First-principles data

compound & symmetry & method & result \\
\hline
CdScNpO6 & P-31c & r²SCAN & mean net atomic charge of Cd from Bader analysis 1.43 e; mean net atomic charge of Sc from Bader analysis 2.09 e; mean net atomic charge of Np from Bader analysis 2.90 e; mean net atomic charge of O from Bader analysis -1.07 e \\
BaCa3Zn3 & R-3m & r²SCAN & ρλ figure of merit along the worst transport axis 34.8 ×10⁻¹⁶ Ω m²; current spin polarisation P 14 % \\
Cm & Fm-3m & r²SCAN & curium 6d projected DOS at the Fermi energy per eV per curium atom 0.87; curium 5f projected DOS at the Fermi energy per eV per curium atom 0.14 \\
AgZn4Al5 & C2/m & r²SCAN & V/N 15.6 Å^3/atom \\
Mg4Pt2AlGe & P-6m2 & r²SCAN & optical dielectric constant (real part, 633 nm) 4.6; dielectric loss factor ε″ at 633 nm wavelength 20 \\
MgRu2Al10 & Cmcm & r²SCAN & spectral position of the reflectivity minimum 690 nm; reflectance at the dip minimum 54 % \\
LaAu4Ge & Cmcm & r²SCAN & optical dielectric constant (real part, 633 nm) -4.8; dielectric loss factor ε″ at 633 nm wavelength 19 \\
La2RuRh4B4 & Fmmm & r²SCAN & reflectivity for light of wavelength 450 nm 47 %; reflectivity for light of wavelength 550 nm 54 %; reflectivity for light of wavelength 633 nm 55 %; reflectivity for light of wavelength 650 nm 55 % \\